Computed values

crystal  symmetry  functional  average interband ε_2 from 800 to 2500 nm  average C_abs/V of a small sphere in water (λ = 700–1350 nm) [μm² per μm³]  average C_abs/V of a small sphere in water (λ = 400–700 nm) [μm² per μm³]
rubidium potassium oxide (Rb2K4O)  P-6m2  r2SCAN  3.8  66.9  19.5
C54 titanium digermanide  -  r2SCAN  33.1  4.9  9.8
SrCa2LaIr intermetallic  P4/mmm  r2SCAN  24.1  7.4  28.8
Ti6ON  P-31c  r2SCAN  36.2  4.3  14.0
Sc2NbRu3 intermetallic  Cmmm  r2SCAN  16.2  4.6  9.4